DFT results

* RhCo3Ni2 in P3m1, (11-20) surface, 7.6 Å film: SevenNet-l3i5 (machine-learned potential) surface energy 2.27 J/m2
* HfZr5C4 in C2/m, No. 12: DFT-PBEsol lowest optical phonon at the zone centre (negative if imaginary) 142.8 cm⁻¹
* In2ZrTe3 in C2/m, No. 12, (010)-oriented surface, 6.4 Å thin film: HSEsol computed smallest direct gap 0.744 eV
* Pt2PdIn4 in R-3m, No. 166, (10-11)-oriented surface, 10.8 Å thin film: DFT-PBEsol surface energy 0.85 J/m2
* Bi2MoO6 in P42/mnm, Sn substituting for Bi, 12.5% Sn: DFT-r2SCAN (remark: doubtful: the moment doesn't fit the electron count, so bands are partly filled on this k-mesh) net spin moment of the cell 0.778 μB, largest spin moment on one atom 0.277 μB
* ScNbSi in P4/nmm, No. 129, (100)-oriented surface, 7.7 Å thin film: DFT-r2SCAN density of states within about 0.2 eV of the Fermi level 1.075 states/eV per atom
* Ca6PdAu5 in Cmmm, No. 65, (010)-oriented surface, 7.5 Å thin film: r2SCAN+SOC computed band gap 0.00 eV
* γ-indium monoselenide, Sn substituting for Se (site 2 of 2), site fraction 1/14: rVV10 (remark: doubtful) net spin moment of the cell 0.237 μB, largest spin moment on one atom 0.040 μB
* orthorhombic AgCNS in Pnnm, No. 58, Pb substituting for Ag, site fraction 1/8: r2SCAN+rVV10 net spin moment of the cell 1 μB, largest spin moment on one atom 0.145 μB
* InNbO3, neutral Nb vacancy in a sheet, 30-atom supercell: DFT-PBEsol electron affinity 4.67 eV
* HfCo4Ag in F-43m, Al substituting for Co, 1 in 16: DFT-HSE06 density of states within about 0.4 eV of the Fermi level 0.336 states/eV per atom, spin polarisation near the Fermi level 3.93 %, net spin moment of the cell 25.84 μB, largest spin moment on one atom 2.073 μB
* Ru2Ni in Cmcm, No. 63, (001)-oriented surface, 8.4 Å thin film: DFT-r2SCAN surface energy 2.51 J/m2
* Sr2Ni4Ga3Sn in C222, No. 21, Hg substituting for Ga (4-fold site), site fraction 1/9: optB88-vdW density of states within about 0.4 eV of the Fermi level 0.582 states/eV per atom
* Hf3Zr2Mn in Cmmm, No. 65, (100)-oriented surface, 9.7 Å thin film: DFT-r2SCAN computed band gap 0.00 eV
* Co2PtTe4 in I41/amd, No. 141, Se substituting for Te, site fraction 1/16: DFT-r2SCAN substitution energy -0.03 eV
* Mg4Zr5 in I4/mmm, No. 139: DFT-r2SCAN formation energy 0.05 eV/atom
* stannite copper cadmium germanium selenide in I-42m, No. 121, Zn substituting for Cu, site fraction 1/8: DFT-HSE06 computed gap between filled and empty levels 0.000 eV
* Fr2NaAlCl6 in Fm-3m, No. 225, Pb substituting for Na, site fraction 1/4: DFT-r2SCAN substitution energy 4.16 eV
* K4MgCdSn2 in P-6m2, (11-20) surface, 13.0 Å film: DFT-r2SCAN electron affinity 2.78 eV
* Co3In2O8 in C2/m: r2SCAN+rVV10 magnetic moment 0.08 μB/atom
* LaIrAl2 in R3m, No. 160, Ni substituting for Ir, site fraction 1/16: HSEsol density of states within about 0.4 eV of the Fermi level 0.548 states/eV per atom
* Yb3Cu4Si4 in C2/m, No. 12, neutral Yb vacancy (12-fold site), 33-atom supercell, referenced to the pure elements: SG4 (remark: doubtful: it includes the strain energy of another functional's geometry) formation energy 3.85 eV
* Ag2ZnIn in I4/mmm, No. 139, (100)-oriented surface, 8.3 Å thin film: DFT-HSE06 density of states within about 0.2 eV of the Fermi level 0.307 states/eV per atom
* Cs3TeO4F in P-43m, No. 215, neutral Te vacancy, 36-atom supercell, referenced to the pure elements: DFT-r2SCAN formation energy 10.78 eV